First-principles data

formula & system & method & remark & result \\
\hline
hydroxylated anatase TiO2(001), with 4.7 terminal OH per nm² & intact adsorbed N2H4, coverage 0.78 per nm² & r2SCAN on r2SCAN+rVV10 geometries & the real surface's full reconstruction is left out & shift of the vacuum level by the adsorbate (relative to the adsorbate-free surface) -0.88 eV \\
CHCCHCHCO adsorbate on Pt(111) & - & rev-vdW-DF2 & - & shortest bond from adsorbate C to surface Pt 1.99 Å; longest C-H bond length within the adsorbate 1.10 Å; longest C-C bond length within the adsorbate 1.51 Å; C-O bond length within the adsorbate 1.20 Å \\
gaseous WCp2H & name: bis(cyclopentadienyl)hydridotungsten & G0W0@ωB97X-D3(BJ)//ωB97X-D3(BJ) & not checked against measurements & binding energy of occupied level 1 (counted from the highest, with levels of like energy grouped) 5.8 eV; binding energy of occupied level 2 (counted from the highest, with levels of like energy grouped) 6.2 eV; binding energy of occupied level 3 (counted from the highest, with levels of like energy grouped) 6.5 eV; binding energy of occupied level 4 (counted from the highest, with levels of like energy grouped) 8.9 eV; binding energy of occupied level 5 (counted from the highest, with levels of like energy grouped) 9.1 eV; binding energy of occupied level 6 (counted from the highest, with levels of like energy grouped) 9.6 eV \\
the reaction NH3* → NH2* + H* on Rh(111) precovered with 2.5 Me-amd per nm² & 1.57 nm² cell, Me-amd: N,N'-dimethylacetamidinate & harmonic transition-state theory on optB88-vdW//rev-vdW-DF2 & the same calculation in rev-vdW-DF2 missed its lab check on clean surfaces' barriers & log10 of the forward rate constant in s⁻¹ (200 °C) 2.3; log10 of the forward rate constant in s⁻¹ (300 °C) 4.3; log10 of the forward rate constant in s⁻¹ (400 °C) 5.7; log10 of the backward rate constant in s⁻¹ (300 °C, per site at unit coverages) 3.8; log10 of the reaction probability per collision from the gas (300 °C, if the layer doesn't block it) -4.9 \\